First-principles data

Crystal & Symmetry & System & Functional & Density of states within about 0.2 eV of the Fermi level [states/eV per atom] & Mean Fermi velocity [10⁵ m/s] \\
\hline
TiRh$_2$Li & P4/mmm & on the lattice of TiRh2Zn & LDA (VWN)+SOC & 0.449 & 5.306 \\